Calculations on the 180-degree domain wall lying in (010) in ferroelectric Pca21 ZrO$_2$ (with the tetragonal pattern reversed and the polar layers in register, which is locally Pbca, strained across the polar axis by 0% along a and +3% along b) with LDA on r2SCAN+rVV10 geometries (remark: not checked against measurements) yield a domain wall energy of -2.4 mJ/m².
With HSE06 on r2SCAN+rVV10 geometries, we obtain for the 180-degree domain wall lying in (010) in ferroelectric Pca21 HfO$_2$ (with the tetragonal pattern kept and the polar layers shifted by half a cell, strained across the polar axis by +1.5% along a and 0% along b) (remark: not checked against measurements) a domain wall energy of 328.4 mJ/m².